Calculated properties

bare monoclinic-phase HfO2 (-111) substrate, intact adsorbed SiMe3(NHSiMe3), adsorbed at a surface density of 0.76 × 10¹⁴ per cm² / r²SCAN on r²SCAN+rVV10 geometries (remark: at best metastable, as a reacted form is lower) / adsorbate-induced vacuum level shift relative to the adsorbate-free surface: -0.99 eV
amorphous SiO2 with 4.1 OH per nm², adsorbed product of the step O-H* + SiPh(OMe)3 → O-Si(OMe)3* + C6H6, coverage 0.69 per nm² / r²SCAN on r²SCAN+rVV10 geometries (remark: one small patch, and a learned potential made the glass; the surface is metastable, as it has a lower form; the product may have lower forms) / adsorbate-induced vacuum level shift relative to the adsorbate-free surface: -0.22 eV